dried amorphous SiO2, with strained, exposed Si and 1.4 free OH per nm², reaction HfCl4 → HfCl3* + Cl* at a full inhibitor layer of aniline (bound by aniline → C6H6N* + H*; 1.4 per nm²), 1.45 nm² cell; optB88-vdW//r2SCAN+rVV10 (remark: not checked against measurements; an unconfirmed saddle; one patch of a glass that a learned potential made; the slab has a lower form); TS energy relative to separated reactants 0.01 eV; E_a from the adsorbed state 1.19 eV; transition-state destabilization by the inhibitor (positive if raised), inhibited minus uninhibited surface at their respective best sites 0.87 eV